Computed values

formula; space group; case; functional; remark; result
BiCoLa4Sb; Amm2; +3% [100] uniaxial strain, lateral dimensions fixed; r2SCAN+rVV10; -; calculated band gap 0.00 eV
Ru2MoNb3; P4/mmm; -2% (001) biaxial strain; r2SCAN meta-GGA; doubtful; energy relative to the unstrained cell 17.82 meV/atom